First-principles data

DFT-r2SCAN run on Ti2V2CN3 (R-3m, no. 166), O-on-N substitution (O_{N}) (next to 6 V), 1 in 12 finished: DOS near EF (about ±0.4 eV) = 0.431 states/eV per atom
BEEF-vdW run on LaPtAlO6 (P312) finished: DOS near EF (about ±0.4 eV) = 0.666 states/eV per atom
BEEF-vdW run on V15W (Cmmm) finished: DOS near EF (about ±0.4 eV) = 1.656 states/eV per atom
DFT-HSE06 run on La8SiSb5 (I-4), neutral N interstitial, 28-atom cell finished: DOS near EF (about ±0.4 eV) = 0.668 states/eV per atom
DFT (LDA) run on NiAl2O4 (I41/amd) finished: DOS near EF (about ±0.4 eV) = 0.439 states/eV per atom, spin polarization near the Fermi level = -99.94 %, largest on-site spin moment = 1.585 μB
DFT-r2SCAN run on lanthanum copper gallium germanide (LaCu2GaGe) (I4mm, no. 107), Sn-on-Ga substitution (Sn_{Ga}), 1 in 5 finished: DOS near EF (about ±0.4 eV) = 0.354 states/eV per atom
rev-vdW-DF2 run on TiPtS4 (P-3m1), In substituting for Ti, 1 in 4 finished: DOS near EF (about ±0.4 eV) = 0.223 states/eV per atom
optB88-vdW run on Sr2MgPd4Si3 (P-4m2), Ge substituting for Si (4-fold site), 1 in 12 finished: DOS near EF (about ±0.4 eV) = 0.519 states/eV per atom
DFT-HSE06 run on intermetallic BaCaCuAl (R3m, no. 160) finished: DOS near EF (about ±0.4 eV) = 0.742 states/eV per atom
BEEF-vdW run on NpOS (P4/nmm, no. 129), neutral vacant Np site (Va_{Np}), 24-atom cell (remark: doubtful) finished: DOS near EF (about ±0.4 eV) = 1.296 states/eV per atom, spin polarization near the Fermi level = 92.51 %
DFT-r2SCAN run on intermetallic Mg4Ag3In (P4/mmm, no. 123), Cd-on-In substitution (Cd_{In}), 1 in 4 (remark: doubtful) finished: DOS near EF (about ±0.4 eV) = 0.243 states/eV per atom
optB88-vdW run on L12 Ni3Ge, Sb-on-Ni substitution (Sb_{Ni}), 4.17% Sb finished: DOS near EF (about ±0.4 eV) = 0.620 states/eV per atom
DFT-PBEsol run on Mn (Cmcm) finished: DOS near EF (about ±0.4 eV) = 1.302 states/eV per atom
DFT-PBEsol run on Fe3Pb2Ge (P-6m2) finished: DOS near EF (about ±0.4 eV) = 0.874 states/eV per atom, spin polarization near the Fermi level = -25.53 %, largest on-site spin moment = 2.058 μB, mixing energy relative to FeGe and FePb in the P6/mmm structure = 33.57 meV/atom
DFT-HSE06 run on intermetallic Ag7In2Ga2Sn (Cmmm, no. 65), Cd-on-Ag substitution (Cd_{Ag}) (next to 8 Ag and 4 Sn), 1 in 14 finished: DOS near EF (about ±0.4 eV) = 0.273 states/eV per atom
BEEF-vdW run on Sc3Au2CuZn3 (P31m) finished: DOS near EF (about ±0.4 eV) = 0.696 states/eV per atom
rMS-RPBEl run on intermetallic YTi2Co2 (I4/mmm, no. 139), Ni-on-Co substitution (Ni_{Co}), 1 in 10 finished: DOS near EF (about ±0.4 eV) = 0.806 states/eV per atom
DFT-r2SCAN run on Y2O2Cl5 (Cmmm, no. 65) finished: DOS near EF (about ±0.4 eV) = 1.442 states/eV per atom, maximum zone-centre vibrational frequency of the computational cell = 503.7 cm-1
r2SCAN+rVV10 run on scandium cobalt arsenide (Sc5Co2As) (Fmmm, no. 69), neutral vacant Sc site (Va_{Sc}) (9-fold site), 32-atom cell finished: DOS near EF (about ±0.4 eV) = 0.853 states/eV per atom
PBEsol+SOC run on intermetallic Ti3Mn4Cr (Im-3m, no. 229) (remark: doubtful) finished: DOS near EF (about ±0.4 eV) = 0.817 states/eV per atom, largest on-site spin moment = 0.574 μB, maximum on-site orbital magnetic moment (absolute value) = 0.008 μB
DFT-PBEsol run on intermetallic Mg3La3Ir2Au (P31m, no. 157), neutral vacant La site (Va_{La}), 27-atom cell finished: DOS near EF (about ±0.4 eV) = 0.570 states/eV per atom
DFT-PBEsol run on intermetallic MgPd2Ga (P4/mmm, no. 123) finished: DOS near EF (about ±0.4 eV) = 0.407 states/eV per atom
DFT-PBEsol run on Cu3AsS4 (P-43m, no. 215) (remark: doubtful: the average over energy may be far from the value at the Fermi level itself, and can even change the other way) finished: DOS near EF (about ±0.4 eV) = 0.399 states/eV per atom
DFT-r2SCAN run on Au2Cu4Sn3Bi3 (P3m1) finished: DOS near EF (about ±0.4 eV) = 0.405 states/eV per atom